DFT results

Compound, System, Method, Remark, log10(R_Ru(0001)/R_SiO2) for uptake at 150 °C
clean Ru(0001) surface versus an a-SiO2 surface with 4.1 OH groups per nm², "initial uptake of tricarbonyl(trimethylenemethane)ruthenium after the inhibitor 1,3-dimethylimidazol-2-ylidene (100 Pa; a layer with a one-molecule gap in each cell wherever it stays, which leaves SiO2 with none), precursor pressure of 10 Pa", transition-state theory on rev-vdW-DF2//r2SCAN+rVV10 (no better than guessing on published processes), "this method missed its lab check on sticking probabilities; first steps on ideal surfaces, not a film's selectivity; one patch of a glass that a learned potential made; the reference surface relaxed to a lower form; the slab has a lower form; this approach missed its lab check on selectivity; uptake on Ru(0001) is rough; uptake on SiO2 may be too high", -0.4